Relaxed structures from a DFT study of interstitial N near the interface of SiO2 on Si3N4

They can include metastable forms and reference structures, such as a clean host or a free molecule. Learned potentials proposed many of the starting structures, and made any amorphous part.

A periodic cell (H11N82O75Si97, charge -1), relaxed in r2SCAN:
265
Lattice="11.3 0 0 0 11.3 0 0.0291 0.0511 25.4063" pbc="T T T"
O 6.308 10.138 0.136
Si 6.884 8.62 0.246
N 1.803 6.462 0.338
Si 3.224 9.722 0.301
O 10.519 10.588 0.309
O 8.977 5.926 0.385
N 10.729 7.859 0.423
Si 9.639 2.25 0.672
O 4.998 5.923 0.798
N 4.194 8.361 0.816
O 11.097 2.936 0.911
N 1.681 9.262 0.862
Si 1.167 2.008 1.047
Si 6.128 4.799 1.088
N 3.782 11.142 1.08
N 8.315 3.1 1.282
Si 3.483 3.826 1.326
Si 5.514 10.911 1.278
Si 10.013 6.622 1.416
N 6.271 1.042 1.605
O 2.565 2.532 1.673
N 5.092 3.512 1.727
N 9.265 0.863 1.808
N 6.637 7.965 1.831
Si 10.626 11.125 1.874
N 11.205 5.503 1.993
Si 1.529 6.127 1.959
Si 7.781 1.597 2.063
N 0.682 0.879 2.207
N 2.717 4.957 2.333
N 7.114 5.281 2.434
Si 5.039 8.414 2.377
Si 1.31 9.187 2.563
Si 5.524 2.154 2.723
Si 8.045 3.893 2.796
N 10.986 9.765 2.839
N 5.213 10.056 2.796
N 9.156 7.114 2.903
H 10.272 9.053 2.949
Si 3.761 11.018 2.881
Si 7.4 6.925 2.96
N 1.479 7.538 3.066
N 7.084 2.545 3.4
Si 10.982 4.615 3.452
H 3.625 6.889 3.467
N 2.387 10.179 3.499
N 4.312 1.263 3.63
N 0.879 3.422 3.735
N 9.494 3.845 3.731
N 4.409 7.483 3.686
Si 0.708 1.69 3.826
Si 2.385 4.239 3.85
H 9.726 1.872 4.095
N 10.461 1.271 4.434
Si 9.661 6.719 4.543
N 11.165 5.994 4.634
N 6.825 7.377 4.583
N 2.42 5.666 4.728
Si 1.347 6.918 4.723
N 1.961 1.135 4.892
N 3.435 3.52 4.991
Si 3.525 1.857 5.109
N 8.442 5.553 5.113
Si 1.893 10.707 5.091
H 7.397 2.468 5.195
Si 5.241 7.203 5.165
Si 9.027 4.015 5.452
N 0.325 10.401 5.654
Si 10.277 0.3 5.773
N 9.268 7.775 5.848
N 8.051 2.71 5.948
Si 7.786 6.842 5.929
Si 3.306 4.985 5.966
N 4.868 5.657 6.021
N 1.848 7.699 6.205
N 3.077 10.135 6.221
N 8.909 10.679 6.262
H 10.874 4.971 6.352
H 5.547 10.674 6.405
N 10.19 4.278 6.632
N 5.062 8.268 6.555
N 4.171 1.531 6.684
Si 3.353 8.518 6.797
Si 9.289 9.083 6.892
Si 4.279 11.125 6.969
N 10.744 0.846 7.299
N 2.269 5.168 7.368
Si 5.788 5.265 7.444
N 7.003 6.543 7.401
Si 0.362 10.629 7.366
Si 7.463 2.478 7.544
N 6.059 3.537 7.652
Si 1.816 6.794 7.743
N 7.687 9.149 7.727
Si 7.967 10.884 7.747
N 6.79 0.865 7.911
Si 6.324 8.125 7.872
N 10.757 9.281 7.931
N 1.641 0.192 8.13
Si 4.667 2.548 8.098
Si 10.255 3.776 8.228
N 0.59 3.145 8.259
N 3.156 7.689 8.322
Si 0.545 1.481 8.405
N 8.936 2.69 8.469
Si 1.948 4.065 8.636
N 4.212 10.836 8.691
N 3.259 3.092 8.885
N 4.892 5.546 8.853
N 0.56 6.948 8.927
Si 5.657 0.367 9.242
N 8.88 11.13 9.175
Si 0.217 8.604 9.296
Si 2.589 10.953 9.442
Si 9.413 1.429 9.548
Si 4.286 7.023 9.458
N 5.616 8.144 9.471
N 10.197 4.853 9.56
H 5.244 4.979 9.617
N 5.085 1.856 9.712
N 1.666 9.544 9.864
N 11.088 1.248 9.952
H 9.363 4.78 10.125
N 1.681 4.833 10.161
Si 0.212 5.74 10.196
N 6.469 10.646 10.283
Si 3.553 2.296 10.429
N 2.395 0.991 10.656
Si 8.05 11.174 10.678
N 8.439 1.581 10.919
N 10.859 8.689 10.871
Si 5.826 9.159 10.868
N 3.825 6.51 11.037
H 8.737 7.066 11.025
Si 0.629 0.854 11.377
Si 2.894 5.037 11.362
Si 1.134 9.21 11.465
N 3.652 3.487 11.714
N 11.103 6.261 11.817
Si 9.911 7.56 11.758
O 7.023 8.786 11.943
N 4.435 9.225 11.883
Si 3.75 7.696 12.318
N 0.875 10.666 12.276
N 8.674 10.804 12.259
Si 9.066 1.228 12.448
N 1.991 8.006 12.383
N 10.776 1.623 12.579
O 2.145 5.397 12.769
O 5.663 4.685 12.916
Si 1.092 6.619 12.915
Si 7.375 9.994 13.027
N 6.085 11.145 13.045
Si 4.518 3.545 13.263
N 9.55 8.199 13.307
Si 4.577 10.364 13.44
O 3.174 11.208 13.387
O 8.024 1.839 13.534
H 10.13 9.012 13.495
O 5.353 2.251 13.686
N 4.578 6.92 13.718
Si 1.683 10.737 13.789
Si 5.999 5.943 13.885
O 7.418 6.783 13.894
Si 6.561 1.235 13.964
Si 0.077 1.861 14.143
O 1.124 3.082 14.219
O 0.717 6.897 14.48
Si 8.347 8.001 14.521
O 0.88 0.542 14.633
O 3.551 3.805 14.591
N 4.48 9.251 14.68
O 1.523 9.408 14.68
N 7.476 9.482 14.675
O 10.195 2.086 15.211
Si 4.365 7.719 15.234
O 6.183 5.175 15.321
Si 2.218 3.317 15.404
Si 1.468 7.989 15.443
N 4.779 10.539 15.372
O 6.817 0.767 15.507
Si 6.422 10.482 15.771
O 2.91 7.38 15.86
O 9.101 7.817 15.945
O 2.44 1.903 16.216
O 5.511 7.378 16.367
O 1.494 4.378 16.458
Si 6.303 5.993 16.708
Si 10.24 1.966 16.815
O 10.483 5.841 16.838
O 0.763 8.274 16.869
Si 9.28 6.849 17.22
Si 1.748 0.908 17.342
O 0.14 1.015 17.3
O 8.798 1.465 17.288
O 7.798 6.167 17.324
Si 0.169 4.681 17.383
O 6.551 10.123 17.376
O 10.51 3.396 17.483
O 1.986 10.581 17.472
O 5.495 5.123 17.765
Si 1.216 9.273 18.074
O 4.786 2.774 18.375
O 7.38 3.317 18.612
O 2.348 1.572 18.701
Si 8.042 1.833 18.652
Si 5.874 3.916 18.745
O 9.649 7.564 18.651
O 11.11 9.747 18.742
Si 5.959 10.833 18.706
O 4.458 0.144 18.76
O 0.545 5.071 18.898
O 6.85 0.837 18.978
Si 3.907 1.63 19.111
O 2.084 8.394 19.17
Si 10.001 8.882 19.544
O 9.134 1.563 19.81
O 8.606 9.636 19.832
O 6.08 9.872 20.02
O 5.776 4.622 20.196
O 3.848 6.559 20.178
Si 2.51 7.462 20.444
Si 0.735 4.957 20.491
O 3.961 2.118 20.657
O 1.839 3.792 20.712
O 1.328 6.425 20.909
Si 7.421 9.863 20.927
O 10.652 8.754 21.047
Si 4.849 5.618 21.066
Si 9.011 1.008 21.322
O 10.663 4.544 21.317
Si 3.15 3.239 21.483
O 7.725 11.33 21.6
O 10.293 0.084 21.662
O 2.893 8.436 21.699
O 3.987 4.555 21.947
O 5.786 6.556 21.973
O 8.962 2.414 22.136
O 7.324 8.705 22.057
Si 10.876 9.957 22.141
O 1.154 10.259 22.383
Si 10.066 3.556 22.499
O 2.691 2.454 22.799
Si 6.822 7.391 22.881
O 11.31 2.666 23.002
Si 2.215 9.181 22.951
O 8.09 6.451 23.273
O 10.154 9.437 23.491
Si 1.438 2.923 23.67
O 1.467 4.607 23.737
O 9.386 4.34 23.752
O 1.294 8.122 23.778
O 3.689 6.541 24.002
O 3.249 9.797 24.054
N 6.126 7.773 24.402
Si 8.337 5.356 24.454
Si 2.551 5.497 24.571
H 9.535 1.809 24.711
O 1.537 1.864 24.898
O 6.92 4.754 25.023
Si 4.711 7.164 25.136
Si 9.975 9.264 25.08
O 3.366 4.231 25.181
Si 1.084 7.98 25.37
O 8.454 8.891 25.353

A periodic cell (H11N82O75Si97, charge +3), relaxed in r2SCAN:
265
Lattice="11.3 0 0 0 11.3 0 0.0291 0.0511 25.4063" pbc="T T T"
O 6.309 10.123 0.115
Si 6.894 8.608 0.224
N 1.813 6.453 0.313
Si 3.226 9.707 0.285
O 10.535 10.58 0.316
O 8.973 5.916 0.388
N 10.738 7.856 0.417
Si 9.658 2.231 0.655
O 4.997 5.917 0.803
N 4.199 8.347 0.795
O 11.109 2.926 0.917
N 1.69 9.252 0.859
Si 1.179 1.999 1.044
Si 6.125 4.787 1.075
N 3.793 11.123 1.089
N 8.322 3.072 1.254
Si 3.494 3.812 1.312
Si 5.529 10.901 1.255
Si 10.029 6.611 1.389
N 6.279 1.023 1.608
O 2.576 2.523 1.684
N 5.101 3.499 1.728
N 9.289 0.855 1.832
N 6.649 7.958 1.822
Si 1.549 6.119 1.931
Si 10.645 11.109 1.871
Si 7.795 1.575 2.046
N 11.223 5.501 1.978
N 0.694 0.874 2.218
N 2.738 4.956 2.323
Si 5.04 8.382 2.341
N 7.122 5.262 2.426
Si 1.32 9.176 2.553
Si 5.54 2.145 2.718
Si 8.055 3.869 2.752
N 5.204 10.031 2.772
Si 7.422 6.904 2.913
N 9.171 7.088 2.902
H 10.288 9.039 2.921
N 11.002 9.758 2.856
Si 3.766 11.015 2.882
N 1.501 7.529 3.052
N 7.106 2.529 3.393
Si 11 4.612 3.422
H 3.669 6.823 3.426
N 2.397 10.17 3.504
N 4.33 1.246 3.637
N 0.893 3.427 3.736
N 9.5 3.856 3.701
N 4.427 7.447 3.663
Si 0.721 1.699 3.813
Si 2.403 4.235 3.83
H 9.7 1.66 3.928
N 10.479 1.31 4.46
Si 9.698 6.725 4.526
N 11.189 5.986 4.635
N 6.859 7.29 4.579
N 2.441 5.659 4.725
Si 1.369 6.911 4.69
N 1.964 1.138 4.902
N 3.449 3.511 4.985
Si 3.534 1.85 5.092
Si 5.254 7.151 5.128
Si 1.899 10.712 5.076
H 7.419 2.419 5.178
N 8.521 5.529 5.194
Si 9.06 3.938 5.402
N 0.341 10.408 5.676
Si 10.299 0.311 5.766
N 9.28 7.781 5.838
N 8.062 2.676 5.943
Si 3.317 4.965 5.949
Si 7.821 6.826 5.939
N 4.876 5.644 6.029
N 1.865 7.696 6.188
N 3.079 10.141 6.231
H 10.918 4.909 6.288
N 8.932 10.688 6.26
H 5.566 10.657 6.413
N 5.077 8.248 6.511
N 10.22 4.237 6.602
N 4.183 1.525 6.687
Si 3.361 8.516 6.755
Si 9.314 9.091 6.873
Si 4.292 11.123 6.954
N 10.749 0.858 7.31
N 2.294 5.165 7.371
Si 5.8 5.256 7.438
N 7.018 6.537 7.401
Si 0.382 10.648 7.372
Si 7.469 2.483 7.533
N 6.064 3.532 7.651
Si 1.833 6.795 7.712
N 7.71 9.16 7.733
Si 7.998 10.893 7.728
Si 6.349 8.125 7.795
N 6.813 0.862 7.914
N 10.766 9.3 7.937
Si 4.666 2.547 8.077
N 1.65 0.226 8.166
Si 10.242 3.81 8.231
N 0.576 3.181 8.276
N 3.177 7.694 8.302
Si 0.544 1.509 8.392
N 8.928 2.722 8.498
Si 1.962 4.076 8.633
N 4.238 10.831 8.692
N 3.244 3.06 8.893
N 4.899 5.522 8.862
N 0.59 6.957 8.923
Si 5.675 0.386 9.207
N 8.897 11.163 9.185
Si 0.227 8.603 9.273
Si 4.298 7.011 9.412
N 5.642 8.118 9.396
Si 2.619 10.946 9.428
Si 9.421 1.471 9.573
N 10.201 4.892 9.559
H 5.296 4.984 9.625
N 5.114 1.866 9.717
N 1.683 9.544 9.865
N 11.117 1.3 9.975
H 9.352 4.859 10.106
N 1.703 4.85 10.166
Si 0.235 5.758 10.183
N 6.467 10.665 10.3
Si 3.59 2.307 10.427
Si 5.879 9.127 10.712
Si 8.061 11.185 10.662
N 2.508 0.927 10.754
N 10.859 8.694 10.861
N 8.446 1.573 10.97
N 3.858 6.55 11.038
H 8.747 7.059 11.058
Si 2.92 5.058 11.344
Si 0.609 0.873 11.403
Si 1.114 9.223 11.44
N 3.65 3.505 11.717
N 4.365 9.258 11.651
N 11.148 6.273 11.826
Si 9.941 7.553 11.756
O 6.893 8.731 11.953
Si 3.697 7.733 12.274
N 0.88 10.675 12.277
N 8.58 10.765 12.273
N 1.991 8.061 12.417
Si 9.027 1.183 12.502
N 10.73 1.583 12.623
Si 4.396 10.62 12.622
O 2.247 5.471 12.785
Si 1.117 6.626 12.935
O 5.47 4.865 12.97
Si 7.289 9.943 12.987
N 5.918 11.096 13.08
Si 4.438 3.613 13.291
N 9.582 8.215 13.308
H 10.147 9.04 13.489
O 7.945 1.679 13.639
O 5.326 2.304 13.631
O 3.183 10.991 13.559
N 4.695 7.316 13.762
Si 1.559 10.701 13.822
Si 5.991 6.069 13.912
O 7.461 6.787 13.867
Si 6.431 1.218 13.978
Si 0.045 1.888 14.172
O 1.093 3.105 14.239
O 0.755 6.86 14.509
Si 8.413 7.958 14.52
O 0.892 0.577 14.638
O 3.509 3.793 14.639
N 7.43 9.431 14.647
O 1.373 9.395 14.701
O 10.15 2.078 15.216
O 6.116 5.283 15.323
Si 4.423 7.837 15.364
O 6.44 0.587 15.492
Si 2.164 3.316 15.463
Si 1.385 7.992 15.493
N 4.714 9.71 15.601
O 2.936 7.615 15.833
Si 6.558 10.313 15.844
N 3.894 10.513 15.85
O 9.082 7.843 15.973
O 2.372 1.891 16.252
O 5.567 7.448 16.428
O 1.464 4.393 16.492
Si 10.173 1.976 16.831
O 10.474 5.849 16.823
Si 6.309 5.996 16.764
O 0.731 8.233 16.925
O 8.705 1.481 17.241
O 0.063 1.01 17.312
O 7.806 6.158 17.32
Si 9.288 6.848 17.257
Si 1.665 0.91 17.405
Si 0.131 4.685 17.426
O 6.497 10.071 17.42
O 10.457 3.407 17.478
O 1.904 10.575 17.506
O 5.451 5.13 17.758
Si 1.164 9.258 18.144
O 4.728 2.772 18.335
Si 8 1.851 18.65
O 7.321 3.322 18.579
O 4.417 0.142 18.708
O 2.296 1.562 18.74
O 9.631 7.552 18.674
Si 5.814 3.908 18.752
O 11.048 9.739 18.754
Si 5.915 10.842 18.785
O 6.811 0.838 18.942
O 0.496 5.078 18.927
Si 3.867 1.638 19.116
O 2.067 8.387 19.189
Si 9.955 8.874 19.586
O 9.102 1.56 19.776
O 8.542 9.608 19.818
O 6.036 9.883 20.07
O 5.734 4.61 20.188
O 3.838 6.553 20.185
Si 0.731 4.953 20.526
Si 2.505 7.454 20.477
O 3.973 2.12 20.648
O 1.853 3.795 20.692
O 1.319 6.424 20.928
Si 7.404 9.859 20.964
Si 4.832 5.612 21.086
O 10.619 8.75 21.065
Si 9.005 1.013 21.308
O 10.667 4.535 21.343
Si 3.147 3.232 21.491
O 10.284 0.08 21.616
O 7.713 11.339 21.583
O 2.903 8.447 21.702
O 3.981 4.544 21.967
O 5.796 6.546 21.96
O 8.958 2.417 22.11
O 7.325 8.697 22.075
Si 10.871 9.971 22.143
O 1.151 10.268 22.358
Si 10.067 3.539 22.515
O 2.678 2.419 22.78
Si 6.833 7.365 22.881
Si 2.213 9.2 22.944
O 11.301 2.633 23.012
O 8.102 6.427 23.265
O 10.148 9.466 23.492
Si 1.435 2.892 23.665
O 1.472 4.577 23.724
O 9.39 4.307 23.777
O 1.293 8.138 23.766
O 3.698 6.52 23.983
O 3.249 9.814 24.047
N 6.136 7.748 24.398
Si 8.34 5.337 24.451
Si 2.558 5.473 24.547
H 9.563 1.757 24.708
O 1.552 1.842 24.902
O 6.919 4.744 25.021
Si 4.715 7.14 25.116
Si 9.981 9.264 25.076
O 3.376 4.214 25.171
Si 1.09 7.972 25.353
O 8.465 8.886 25.36

A periodic cell (H11N82O75Si97, net moment 1 μB), relaxed in r2SCAN:
265
Lattice="11.3 0 0 0 11.3 0 0.0291 0.0511 25.4063" pbc="T T T"
O 6.298 10.159 0.129
Si 6.861 8.637 0.236
N 1.792 6.486 0.335
Si 3.203 9.748 0.299
O 10.497 10.599 0.325
O 8.992 5.915 0.355
N 10.711 7.876 0.421
Si 9.628 2.262 0.688
O 4.983 5.941 0.789
N 4.179 8.383 0.805
O 11.081 2.956 0.939
N 1.666 9.281 0.871
Si 1.149 2.021 1.054
Si 6.117 4.818 1.079
N 3.772 11.162 1.08
N 8.297 3.108 1.282
Si 3.475 3.838 1.312
Si 5.506 10.928 1.274
Si 10.009 6.622 1.397
N 6.264 1.054 1.611
O 2.558 2.543 1.654
N 5.085 3.527 1.718
N 9.262 0.88 1.835
N 6.626 7.976 1.821
Si 10.618 11.134 1.889
N 11.207 5.511 1.984
Si 1.527 6.141 1.956
Si 7.772 1.608 2.074
N 0.678 0.888 2.217
N 2.716 4.969 2.33
N 7.111 5.295 2.422
Si 5.028 8.427 2.365
Si 1.303 9.198 2.571
Si 5.517 2.173 2.72
Si 8.039 3.905 2.797
N 5.205 10.066 2.791
Si 7.402 6.937 2.939
N 9.158 7.113 2.889
N 10.98 9.775 2.856
Si 3.756 11.03 2.877
H 10.268 9.058 2.95
N 1.482 7.548 3.069
N 7.074 2.562 3.411
Si 10.991 4.609 3.433
H 3.639 6.878 3.458
N 2.387 10.188 3.502
N 4.306 1.276 3.626
N 0.893 3.425 3.733
N 9.505 3.837 3.718
N 4.415 7.485 3.678
Si 0.719 1.695 3.833
Si 2.395 4.247 3.849
H 9.726 1.825 4.087
N 10.483 1.277 4.463
Si 9.678 6.712 4.522
N 11.18 5.987 4.625
N 6.845 7.371 4.573
N 2.436 5.673 4.731
Si 1.355 6.919 4.719
N 1.968 1.138 4.909
N 3.439 3.522 4.997
Si 3.534 1.86 5.108
N 8.467 5.537 5.107
Si 5.26 7.194 5.143
Si 1.91 10.709 5.096
H 7.439 2.448 5.211
Si 9.064 4.002 5.447
N 0.349 10.389 5.675
Si 10.314 0.299 5.795
N 9.293 7.766 5.84
Si 7.813 6.829 5.909
N 8.103 2.688 5.957
Si 3.319 4.987 5.965
N 4.888 5.65 6.009
N 1.861 7.7 6.21
N 3.108 10.132 6.214
N 8.955 10.665 6.28
H 10.895 4.969 6.364
H 5.589 10.67 6.387
N 5.086 8.26 6.537
N 10.216 4.268 6.644
N 4.203 1.523 6.678
Si 3.375 8.514 6.781
Si 9.333 9.063 6.899
Si 4.32 11.116 6.951
N 10.778 0.833 7.33
N 2.284 5.171 7.375
Si 5.824 5.248 7.414
N 7.033 6.532 7.38
Si 0.391 10.613 7.382
Si 7.515 2.467 7.552
N 6.106 3.525 7.64
Si 1.832 6.798 7.746
N 7.729 9.14 7.744
Si 6.361 8.114 7.817
Si 8.021 10.876 7.754
N 6.84 0.851 7.91
N 10.794 9.268 7.97
N 1.679 0.168 8.137
Si 4.71 2.54 8.078
Si 10.295 3.764 8.24
N 0.627 3.124 8.283
N 3.185 7.688 8.315
Si 0.586 1.457 8.437
N 8.973 2.683 8.513
Si 1.984 4.053 8.633
N 4.265 10.817 8.68
N 4.924 5.52 8.825
N 3.312 3.098 8.876
N 0.607 6.961 8.969
Si 5.705 0.356 9.22
N 8.924 11.143 9.193
Si 0.272 8.617 9.347
Si 4.32 6.994 9.411
N 5.66 8.104 9.418
Si 2.641 10.942 9.435
Si 9.472 1.434 9.6
N 10.252 4.84 9.58
H 5.278 4.954 9.587
N 5.136 1.844 9.699
N 1.725 9.543 9.911
N 11.151 1.222 10.002
H 9.377 4.852 10.084
N 1.72 4.819 10.167
Si 0.261 5.737 10.208
N 6.522 10.627 10.273
Si 3.6 2.28 10.404
N 2.461 0.983 10.627
Si 8.106 11.162 10.684
Si 5.933 9.102 10.763
N 10.929 8.714 10.941
N 8.505 1.552 11
N 3.881 6.482 11.009
H 8.825 7.066 11.053
Si 2.941 5.009 11.343
Si 0.728 0.803 11.421
Si 1.201 9.255 11.535
N 3.674 3.461 11.706
N 11.186 6.263 11.843
Si 9.991 7.56 11.797
N 4.507 9.163 11.782
O 7.072 8.709 11.891
Si 3.772 7.655 12.257
N 8.741 10.727 12.254
N 2.074 8.012 12.439
N 1.08 10.685 12.378
Si 9.149 1.143 12.514
N 10.849 1.543 12.629
O 2.266 5.41 12.783
Si 1.172 6.598 12.944
O 5.559 4.753 12.952
Si 7.452 9.904 12.97
Si 4.627 10.354 13.028
N 6.147 11.075 12.967
O 3.366 11.309 13.15
Si 4.497 3.526 13.262
N 9.572 8.169 13.358
O 5.433 2.258 13.562
O 8.073 1.631 13.669
N 4.694 7.132 13.708
H 10.238 8.883 13.651
Si 6.535 1.164 13.904
Si 5.986 5.972 13.915
O 7.46 6.698 13.907
Si 1.971 10.705 13.99
Si 0.195 1.819 14.166
O 1.114 3.144 14.277
O 0.771 6.818 14.511
Si 8.36 7.923 14.535
O 3.575 3.712 14.629
O 1.13 9.39 14.602
N 7.364 9.362 14.621
O 1.156 0.624 14.668
N 4.574 9.712 14.815
O 10.264 1.976 15.184
Si 4.412 7.934 15.179
N 3.388 10.424 15.346
O 6.36 0.556 15.422
O 6.081 5.22 15.355
Si 1.369 8.041 15.425
Si 2.205 3.351 15.471
Si 6.191 10.246 15.605
O 2.938 7.713 15.717
O 9.061 7.841 15.988
O 5.514 7.488 16.302
O 2.352 1.99 16.383
O 1.535 4.503 16.464
Si 6.226 6.053 16.727
Si 10.218 1.975 16.785
O 10.425 5.835 16.827
O 0.769 8.216 16.911
O 8.701 1.616 17.14
Si 9.233 6.834 17.248
O 5.986 9.998 17.193
O 7.729 6.188 17.317
Si 1.634 0.924 17.447
O 0.024 0.963 17.36
O 10.584 3.397 17.413
Si 0.178 4.726 17.372
O 1.887 10.599 17.572
O 5.385 5.221 17.785
Si 1.153 9.255 18.117
O 4.595 2.851 18.359
Si 7.908 1.828 18.518
O 6.795 0.705 18.632
O 7.191 3.284 18.556
Si 5.754 10.806 18.599
Si 5.722 3.958 18.732
O 9.59 7.505 18.688
O 11.019 9.694 18.738
O 4.322 0.217 18.783
O 2.194 1.585 18.826
O 0.516 5.114 18.894
Si 3.77 1.696 19.153
O 2.036 8.402 19.205
Si 9.916 8.849 19.559
O 8.974 1.54 19.691
O 8.504 9.599 19.76
O 5.982 9.857 19.9
O 5.684 4.631 20.193
O 3.792 6.576 20.214
Si 0.695 4.984 20.492
Si 2.459 7.481 20.486
O 3.933 2.17 20.688
O 1.818 3.839 20.712
Si 7.312 9.866 20.838
O 1.267 6.451 20.936
Si 4.795 5.635 21.097
O 10.544 8.748 21.063
Si 8.914 1.01 21.22
O 10.617 4.546 21.282
O 7.601 0.053 21.468
Si 3.104 3.278 21.52
O 10.183 0.071 21.574
O 2.849 8.472 21.719
O 8.92 2.416 22.029
O 3.946 4.582 21.999
O 5.767 6.556 21.974
O 7.226 8.735 21.996
Si 10.795 9.978 22.125
O 1.077 10.281 22.349
Si 10.008 3.553 22.453
O 2.623 2.467 22.806
Si 6.789 7.421 22.869
O 11.25 2.679 22.988
Si 2.153 9.231 22.955
O 8.075 6.505 23.265
O 10.097 9.493 23.495
Si 1.369 2.937 23.678
O 9.306 4.336 23.688
O 1.419 4.619 23.753
O 1.246 8.166 23.783
O 3.659 6.559 23.993
O 3.19 9.851 24.052
Si 8.313 5.38 24.427
N 6.096 7.8 24.387
Si 2.524 5.51 24.567
H 9.537 1.819 24.726
O 1.474 1.87 24.897
O 6.902 4.784 25.01
Si 4.686 7.18 25.126
Si 9.95 9.282 25.086
O 3.348 4.248 25.17
O 8.434 8.89 25.35
Si 1.065 8.003 25.377
